First-principles data

Crystal	Symmetry	Case	Method	Remark	Result
PtCu4	Immm, no. 71	+1.6% (001) biaxial strain	MACE-MPA-0 (machine-learned potential)	-	cell volume per atom 13 Å³/atom
AuCuSbBi	P3m1	-	PBEsol	-	ρλ along the c-axis 11.04 10⁻¹⁶ Ω m²
CuAl4	Ccce, no. 68	-	MACE-MPA-0 (machine-learned potential)	without LO-TO splitting	highest Γ-point phonon frequency 314 cm-1
AgBiCl4	-	nanosheet, uniaxial strain of +2% parallel to the shortest primitive vector	PBE	doubtful	directional harmonic mean hole mass ⟨1/mh*⟩⁻¹ 1.668 mₑ